Simulation summary

Q: What does HSE06@PBE give for a sheet of Bi2S3 (R-3m) (1 layer)?
A: The theoretical E_gap is 1.72 eV.
Measurements on bulk Bi2S3 (Pnma) find a band gap of 1.3 eV (298 K).

Task: estimate the DFT (LDA) result for the (100) surface of InGaAl2N4 (I-4) (6.8 Å film) (remark: doubtful: the gap is so narrow that the bands may be crossed or inverted).
Answer: theoretical E_gap 0.13 eV

Task: estimate the hybrid DFT (HSE06) result for the (010) MgCdZn2O4 surface (Amm2, #38) (film thickness 8.0 Å).
Answer: theoretical E_gap 0.62 eV

Task: estimate the DFT (PBE) result for the (100) CoNiSi4 surface (C2/m, #12) (film thickness 6.2 Å).
Answer: theoretical E_gap 0.00 eV

Task: estimate the DFT (PBEsol) result for the (11-20) surface of ZnSnN2 (R3m) (10.2 Å film) (remark: doubtful: the gap is so narrow that the bands may be crossed or inverted).
Answer: theoretical E_gap 0.12 eV

Task: estimate the DFT (PBE) result for GaAl2As3 (I-4m2, #119).
Answer: theoretical E_gap 1.26 eV

Q: What does HSEsol give for a sheet of BaBi2O4?
A: The theoretical E_gap is 3.98 eV.

Q: What does PBE0 give for Al3InP2As2 (Pm)?
A: The theoretical E_gap is 2.92 eV.